{"compound": "MgZrSb", "space_group": "P4/nmm, no. 129", "method": "LDA", "DOS within ~0.2 eV of EF [states/eV per atom]": 0.269}
{"compound": "NbCo2Zn", "space_group": "Fm-3m, no. 225", "method": "PBEsol", "DOS within ~0.2 eV of EF [states/eV per atom]": 0.660, "Fermi-surface average of vF [10⁵ m/s]": 2.300, "degree of spin polarisation around EF [%]": 55.65, "max. atomic spin moment ms [Bohr magnetons]": 0.538}
{"compound": "ordered Hg0.5Zn0.5SnTe2", "space_group": "C2/m, no. 12", "method": "r²SCAN", "DOS within ~0.2 eV of EF [states/eV per atom]": 0.386}
{"compound": "ZrTiCu4In2", "space_group": "P4/mmm", "method": "PBEsol", "DOS within ~0.2 eV of EF [states/eV per atom]": 0.415, "shear modulus (VRH average) [GPa]": 55.47, "Young's modulus E in the Hill approximation [GPa]": 146.3, "elastic modulus C11 [GPa]": 230.3, "elastic modulus C12 [GPa]": 56.43, "elastic modulus C13 [GPa]": 117.3}
{"compound": "CaLa2Ga3", "space_group": "P4/mmm", "system": "+2.4% uniaxial strain along [001], other dimensions held", "method": "HSE06", "DOS within ~0.2 eV of EF [states/eV per atom]": 0.587}
{"compound": "LiRhNiIn", "space_group": "F-43m", "method": "PBEsol", "DOS within ~0.2 eV of EF [states/eV per atom]": 0.392, "Fermi-surface average of vF [10⁵ m/s]": 5.319, "shear modulus (VRH average) [GPa]": 44.34, "Young's modulus E in the Hill approximation [GPa]": 119.6, "elastic modulus C11 [GPa]": 161.6, "elastic modulus C12 [GPa]": 116.1}
{"compound": "Mo3B4", "space_group": "Immm", "method": "PBEsol", "DOS within ~0.2 eV of EF [states/eV per atom]": 0.425, "shear modulus (VRH average) [GPa]": 192.9, "Young's modulus E in the Hill approximation [GPa]": 483.4, "Hill-averaged Poisson ratio": 0.253, "longitudinal wave velocity of the polycrystalline aggregate [km s⁻¹]": 8.394, "transverse wave speed cT in a polycrystalline solid [km s⁻¹]": 4.827}
{"compound": "Ti4BN3", "space_group": "Pm-3m, no. 221", "method": "SCAN", "DOS within ~0.2 eV of EF [states/eV per atom]": 0.342}
{"compound": "ScZrZn", "space_group": "P4/nmm, no. 129", "system": "in the unit cell of ScZrAl", "method": "LDA", "DOS within ~0.2 eV of EF [states/eV per atom]": 1.173}
{"compound": "ZrWS2Te2", "space_group": "P3m1, no. 156", "method": "LDA", "DOS within ~0.2 eV of EF [states/eV per atom]": 0.534}
{"compound": "Ti4MoCu3", "space_group": "P4/mmm, no. 123", "system": "in the unit cell of Ti4MoRu3", "method": "HSE12s", "DOS within ~0.2 eV of EF [states/eV per atom]": 0.552, "degree of spin polarisation around EF [%]": -2.33, "max. atomic spin moment ms [Bohr magnetons]": 1.049}
{"compound": "Zr4CN", "space_group": "Cmmm", "system": "-2% biaxial strain in the (010) plane", "method": "HSEsol", "DOS within ~0.2 eV of EF [states/eV per atom]": 0.443, "ΔE vs. the undeformed cell [meV/atom]": 17.99, "average in-plane stress (σxx + σyy)/2 (tensile > 0) [GPa]": -9.243}
{"compound": "VWCN", "space_group": "Pm, no. 6", "system": "in the unit cell of TaWCN", "method": "mTASK", "DOS within ~0.2 eV of EF [states/eV per atom]": 0.098}
{"compound": "Gd2ScInO", "space_group": "P4/mmm", "method": "HSE06", "remark": "not the ground state", "DOS within ~0.2 eV of EF [states/eV per atom]": 0.231, "degree of spin polarisation around EF [%]": -4.84, "max. atomic spin moment ms [Bohr magnetons]": 7.103}
{"compound": "SrCaIr4Ge4", "space_group": "Cmmm", "system": "+1.5% biaxial strain in the (001) plane", "method": "WC", "DOS within ~0.2 eV of EF [states/eV per atom]": 0.273}
{"compound": "Ti2TaSi3", "space_group": "P2/m, no. 10", "method": "HSE06", "DOS within ~0.2 eV of EF [states/eV per atom]": 0.512}